Calculations on an In atom (bonded to 6 O; 3.66 Å from the defect) at an O vacancy holding two H (charge 0; as two H on metals; the missing O was bonded to 2 In and 1 Ga; nearest metals Ga at 1.9 Å, Ga at 2.7 Å, In at 2.9 Å, Ga at 3.2 Å and In at 3.3 Å) in amorphous In-Ga oxide (In:Ga = 1:2) with r²SCAN (remark: not checked against measurements; a learned potential made the glass; with the core hole its sign may differ) yield a ΔEB(In 1s, initial state) with respect to the pristine-film In average of -0.74 eV and an In 1s BE shift (initial state only, same atom, defective minus pristine) of -0.25 eV.